According to revTPSS, NiAs-type platinum monobismuthide has a N(E) within ~0.2 eV of E$_F$ of 0.451 states/eV per atom and an average electron speed at the Fermi level of 9.143 10⁵ m/s. According to DFT-PBEsol, Pb2ZrSnO6 (space group Fm-3m) has a cell volume per atom of 13.9 A^3/atom.